{"compound": "Ag2Cu3Al2", "space_group": "C2/m", "system": "(001) surface, 20.8 Å film", "method": "vdW-DF2", "average DOS within approximately ±0.2 eV of the Fermi level [states/eV per atom]": 0.281}
{"compound": "trigonal Bi2PdZr6", "space_group": "P31m", "system": "neutral Zr vacancy defect (14-fold site), periodic cell with 27 atoms", "method": "HSE06", "average DOS within approximately ±0.4 eV of the Fermi level [states/eV per atom]": 0.617}